1. an intermediate of the gas-phase protolysis W(OH)3Br2 + H2O → W(OH)4Br + HBr, doublet, whose only reacting bonds are the old H-O and the new W-O: ωB97X-D3(BJ) H–Br separation for the bond created by the reaction 1.99 Å, Mayer bond order of the H–Br bond formed in the reaction 0.32
2. activated complex of the gas-phase reaction in which SiH$_{2}$Cl$_{2}$ silylates SiBr$_{4}$ to yield SiHCl$_{2}$SiBr$_{3}$ and HBr, singlet PES: ωB97X-D3(BJ) H···Br separation in the nascent bond 1.82 Å, Mayer bond order (MBO) of the H–Br bond being formed 0.30
3. the transition state of the gas-phase protolysis MoBr4 + (CH3)2NNH2 → Mo(CH3N(CH3)NH)Br3 + HBr, triplet path: ωB97X-D3(BJ) H···Br separation in the nascent bond 1.49 Å, Mayer bond order (MBO) of the H–Br bond being formed 0.82
4. an intermediate of the gas-phase protolysis Ta(NH2)Br4 + NH3 → Ta(NH2)2Br3 + HBr, singlet, whose only reacting bonds are the old H-N and the new Ta-N: ωB97X-D3(BJ) H–Br separation for the bond created by the reaction 2.13 Å, Mayer bond order of the H–Br bond formed in the reaction 0.28
5. gas-phase adduct of ScBr$_{2}$I with HI preceding protonolysis to ScBrI$_{2}$ and HBr, 2S+1 = 1: ωB97X-D3(BJ) H–Br separation for the bond created by the reaction 4.23 Å, Mayer bond order of the H–Br bond formed in the reaction 0.00